Computed values

ruthenium cluster (6 atoms) on α-phase Al2O3(0001) (fluorinated, 15.3 μ-F per nm²), lowest form found, unreacted with the surface | rev-vdW-DF2 (remark: the same calculation in r2SCAN+rVV10 missed its lab check) | Eb/n relative to isolated adatoms (positive = attractive): 3.79 eV | adatom detachment energy (one atom, final state an isolated adatom): 5.13 eV | E_form per atom (vs. bulk metal): 3.25 eV | binding energy per atom relative to free atoms (positive = bound): 3.91 eV | fragmentation energy into adsorbed clusters of 4 and 2 atoms: 5.97 eV | fragmentation energy into adsorbed clusters of 3 and 3 atoms: 6.94 eV
a 3-atom Mg cluster on monolayer 1T-SnS2, lowest form found, including any reaction with the surface | PBEsol (remark: the same calculation in r2SCAN+rVV10 missed its lab check; it reacts with the surface, and a lower structure may well be missing) | Eb/n relative to isolated adatoms (positive = attractive): 0.60 eV | E_form per atom (vs. bulk metal): -1.15 eV | binding energy per atom relative to free atoms (positive = bound): 2.86 eV